DFT results

Q: What does DFT-r2SCAN give for Bi3HfNbO9 (space group P21)?
A: The electron mass parallel to the b-axis is 0.55 m₀, the electron effective mass at 4° from the a axis is 0.68 m₀ and the me* at 4° from the ab-plane normal is 2.8 m₀.

Q: What does DFT-r2SCAN give for trigonal Li2EuSiO4 (space group P3121)?
A: The effective mass of conduction electrons within the a–b plane is 0.66 m₀ and the me*[001] is 0.71 m₀.

Task: estimate the r2SCAN+rVV10 result for monoclinic CsLuP2Se7 (space group C2).
Answer: electron mass in a direction 9° away from the perpendicular to the b–c plane 0.29 m₀, electron mass parallel to the b-axis 0.48 m₀ and me* at 9° from c 3.0 m₀

Task: estimate the DFT-r2SCAN result for orthorhombic K2BeH4 (space group Pnma).
Answer: electron mass parallel to the b-axis 0.63 m₀, effective electron mass in the a direction 0.63 m₀ and me*[001] 2.0 m₀

Task: estimate the DFT-r2SCAN result for monoclinic Ag3US4 (space group P2/c).
Answer: electron mass parallel to the b-axis 8.6 m₀, electron effective mass at 3° from [10−1] 9.8 m₀ and me* along [101] 12 m₀

Q: What does r2SCAN+U give for double perovskite Ca2FeReO6?
A: The electron mass parallel to the b-axis is 2.2 m₀, the me* at 5° from c is 2.8 m₀ and the electron mass in a direction 5° away from the perpendicular to the b–c plane is 4.8 m₀.

Q: What does r2SCAN+rVV10 give for C12H22Cl2MgN10O6 (space group P-1)?
A: The electron mass parallel to the b-axis is 4.3 m₀, the electron mass in a direction 4° away from the perpendicular to the b–c plane is 20 m₀ and the me* at 6° from c is 49 m₀.

Task: estimate the DFT-r2SCAN result for SiO2 (space group Cm).
Answer: me* at 6° from c 0.65 m₀, electron mass parallel to the b-axis 0.66 m₀ and electron mass in a direction 6° away from the perpendicular to the b–c plane 0.73 m₀
In experiments on SiO2 (amorphous), the electron mass is 0.5 m_e (film, tunnelling effective mass, thermally grown thin oxide, Fowler-Nordheim tunnelling).